DFT results

AlN(10-10), with one OH on each top Al and one H on each top N, after adsorbing 4.3 HCl per nm², periodic surface cell, 0.93 nm² in area; r2SCAN+rVV10 (remark: a rebuilt layer, which a real surface needn't reach; the starting surface has a lower form); shift of the vacuum level from the unmodified surface (against the potential deep in the slab) 1.70 eV
hydroxylated MgO(111), with 13.1 bridging OH per nm², after adsorbing 2.2 HF per nm², 0.92 nm² cell; rev-vdW-DF2//r2SCAN+rVV10 (remark: a rebuilt layer, which a real surface needn't reach); shift of the vacuum level from the unmodified surface (against the potential deep in the slab) 1.23 eV
initially clean β-Si3N4(10-10) surface with 2 N replaced by 3 O at each of 3.0 sites per nm², periodic surface cell, 1.32 nm² in area; rev-vdW-DF2//r2SCAN+rVV10 (remark: a rebuilt layer, which a real surface needn't reach; this coverage is unstable against its neighbours, or a lower structure was missed); shift of the vacuum level from the unmodified surface (against the potential deep in the slab) -0.22 eV
restructured amorphous Al2O3 surface bearing OH groups following uptake of 0.9 HCl per nm², periodic surface cell, 1.11 nm² in area; r2SCAN+rVV10 (remark: a rebuilt layer, which a real surface needn't reach; one patch of a glass that a learned potential made); shift of the vacuum level from the unmodified surface (against the potential deep in the slab) 0.94 eV
originally unterminated anatase TiO2(101) in which 5.2 oxygen atoms per nm² have each been exchanged for 2 bromine, periodic surface cell, 1.16 nm² in area; rev-vdW-DF2//r2SCAN+rVV10 (remark: a rebuilt layer, which a real surface needn't reach); shift of the vacuum level from the unmodified surface (against the potential deep in the slab) 0.93 eV
fluorinated (0001) face of wurtzite-structure ZnO bearing 5.6 fluorine bridges per square nanometer, plus 2 fluorine atoms in place of each of 2.8 oxygen atoms per square nanometer, periodic surface cell, 1.08 nm² in area; r2SCAN+rVV10 (remark: a rebuilt layer, which a real surface needn't reach; the polar slab has an unscreened field); shift of the vacuum level from the unmodified surface (against the potential deep in the slab) 0.52 eV
amorphous HfO2 after Cl-for-OH substitution at 6.7 nm⁻², from an initial OH coverage of 6.7 nm⁻², periodic surface cell, 1.20 nm² in area; rev-vdW-DF2//r2SCAN+rVV10 (remark: a rebuilt layer, which a real surface needn't reach; one patch of a glass that a learned potential made); shift of the vacuum level from the unmodified surface (against the potential deep in the slab) 2.13 eV
silanol-terminated alpha-cristobalite SiO2 (101) surface (4.9 single OH/nm²) after a HF uptake of 1.2 molecules/nm², periodic surface cell, 1.63 nm² in area; HSE06//r2SCAN+rVV10; shift of the vacuum level from the unmodified surface (against the potential deep in the slab) 0.32 eV